Calculated properties

crystal & symmetry & case & method & remark & result \\
\hline
(110)-oriented ScAu surface & Pm$\bar{3}$m & 9.5-Å-thick slab & r²SCAN & - & vertical distance between the film's topmost and bottommost nuclei 7.317 Å \\
ilmenite NiTiO3 & R-3 & Ge substituting for Ni, 1 in 8 & HSE & not the ground state; doubtful: it includes the strain energy of another functional's geometry & energy of substitution 3.04 eV \\
Hf$_3$AlN$_2$ & P6$_3$/mmc & substitutional Ge impurity at the Al site, 1/8 substitution & GGA-PBEsol & - & density of electronic states g(E) within roughly 0.4 eV on either side of the Fermi level 0.340 states/eV per atom \\
β-cesium tin bromide & - & - & DD-r²SCANH & - & theoretical E$_{gap}$ 1.38 eV \\
rock-salt zinc oxide & - & neutral missing Zn atom, in the zinc-rich limit, using a cell of 32 atoms & optB88-vdW & doubtful: it includes the strain energy of another functional's geometry & defect formation enthalpy ΔH$_f$ 3.83 eV \\
Cs2ThI6 & Fm-3m & (111) surface, 13.7 Å film & GGA-PBEsol & - & E$_{vac}$ − E$_{CBM}$ 2.77 eV \\
NiBiO$_4$ & I4$_1$md & - & GGA-PBEsol & - & lowest q = 0 optical phonon frequency ν$_{opt}$ (minus sign if imaginary) -75.37 cm⁻¹ \\
RbKCdSi & Amm2 & - & PET-OMat-S (machine-learned potential) & - & elastic Debye temperature θ$_D$ 156.4 K \\
(001)-oriented FeCo$_2$Al$_8$ surface & Immm & 15.9-Å-thick slab & TM & not the ground state; doubtful: it includes the strain energy of another functional's geometry & γ$_{surf}$ 2.21 J m⁻² \\
ordered Hf$_{0.75}$Ti$_{0.25}$Al$_2$ & R3m & substitutional Sc impurity at the Ti site, 1/4 substitution & OFR2 & doubtful: it includes the strain energy of another functional's geometry & energy of substitution -0.40 eV \\
Ti8CuNi2Pt & I4/mmm & - & LDA & doubtful: it includes the strain energy of another functional's geometry & mixing enthalpy with respect to P4/mmm Ti$_4$NiPt and P4/mmm Ti$_4$CuNi -6.041 meV per atom \\
ZrAgAl & I4mm & - & PET-OMAD-S (machine-learned potential) & - & lowest q = 0 optical phonon frequency ν$_{opt}$ (minus sign if imaginary) 116.3 cm⁻¹ \\
Ta$_4$Rh & - & slab cut parallel to the (110) plane, thickness ≈ 10 Å, indexed as {310} in the underlying cubic cell, Nb substituted for the outermost Ta & HSE & - & work function Φ 3.76 eV \\
LiLuSeS & P1 & - & r²SCAN & - & speed of sound (shear waves, polycrystal) 2.331 km s⁻¹; elastic Debye temperature θ$_D$ 279.8 K \\
(010)-oriented AgZnGaSe$_3$ surface & Cm & 4.0-Å-thick slab & PBEsol+D3(BJ) & - & E$_{vac}$ − E$_{CBM}$ 3.49 eV \\
BaBe$_2$N$_2$ & I4/mcm & neutral missing N atom, 30-atom supercell, referenced to the pure elements & GGA-PBEsol & - & defect formation enthalpy ΔH$_f$ 4.11 eV \\
Hf3N2 & R-3c & (10-11) surface, 4.6 Å film & MS-PBEl & - & work function Φ 2.92 eV \\
CoCu5Sn6 & R-3 & - & PET-OMat-S (machine-learned potential) & - & atomic volume 18.9 A^3/atom \\
Mg$_2$Pt$_6$B & P4/mmm & neutral missing Pt atom (14-fold site), 36-atom supercell & r²SCAN & - & density of electronic states g(E) within roughly 0.4 eV on either side of the Fermi level 0.487 states/eV per atom \\
BaCdBiF & - & slab cut parallel to the (100) plane, ~9 Å thick, indexed on the ordered crystal's axes, outermost Bi replaced by As & GGA-PBEsol & - & E$_{vac}$ − E$_{CBM}$ 2.20 eV \\
Ca2MgAu3Al4 & C222 & Sn substituting for Al (site 3 of 3), 1 in 12 & optB88-vdW & - & density of electronic states g(E) within roughly 0.4 eV on either side of the Fermi level 0.496 states/eV per atom \\
Ti$_3$RuZn$_2$ & - & slab cut parallel to the (101) plane, thickness ≈ 9 Å, indexed as {310} in the underlying cubic cell, Zr substituted for the outermost Ti & HSE12s & - & magnetic moment 0.17 μB per atom \\
Ti4In5AgAl6 & Fmmm & - & PBEsol+DMFT & - & theoretical E$_{gap}$ 0.00 eV \\
WNi$_3$Zn$_2$ & P4/mmm & - & MS0 & - & density of electronic states g(E) within roughly 0.2 eV on either side of the Fermi level 0.567 states/eV per atom \\
In$_5$AlAs$_6$ & P$\bar{1}$ & neutral native Al interstitial, 36-atom supercell, referenced to the pure elements & GGA-PBEsol & - & defect formation enthalpy ΔH$_f$ -0.28 eV \\
Y4Zn4AlPb & P4/m & - & r²SCAN & - & mixing enthalpy with respect to P4/mbm Y$_2$Zn$_2$Pb and P4/mbm Y$_2$Zn$_2$Al -15.20 meV per atom \\
ordered Sc$_{0.75}$Ga$_{0.25}$N & Cmmm & neutral Sc-on-Ga antisite defect, 32-atom supercell & r²SCAN & - & theoretical largest gap near E$_F$ 0.764 eV; theoretical E$_{gap}$ (HOMO-LUMO) 0.764 eV \\
MgPtPd4 & Cmmm & - & MACE-MPA-0 (machine-learned potential) & - & G$_{VRH}$ 51.14 GPa; Young's modulus (Voigt–Reuss–Hill average) 136.5 GPa; Voigt-Reuss-Hill Poisson ratio ν$_{VRH}$ 0.335; longitudinal sound speed in the polycrystalline material 4.237 km s⁻¹; speed of sound (shear waves, polycrystal) 2.113 km s⁻¹; elastic Debye temperature θ$_D$ 282.5 K \\
Nb$_6$RhAu & Pm$\bar{3}$ & substitutional Pd impurity at the Au site, 1/4 substitution & GGA-PBEsol & - & density of electronic states g(E) within roughly 0.4 eV on either side of the Fermi level 1.014 states/eV per atom \\
NaFe$_2$BiO$_6$ & R3 & neutral missing Fe atom (site 1 of 2), 40-atom supercell, referenced to the pure elements & GGA-PBEsol & - & defect formation enthalpy ΔH$_f$ 3.95 eV \\
Zr$_3$Ti$_3$CoSeS & P$\bar{6}$ & - & LAK & - & theoretical E$_{gap}$ 0.00 eV \\
KH$_8$N$_3$ & C222$_1$ & neutral missing K atom, 48-atom supercell & DD-r²SCANH & - & theoretical largest gap near E$_F$ 3.410 eV; theoretical E$_{gap}$ (HOMO-LUMO) 1.168 eV; M$_{tot}$ per cell 1 μ_B; max. atomic spin moment m$_s$ 0.180 μ_B \\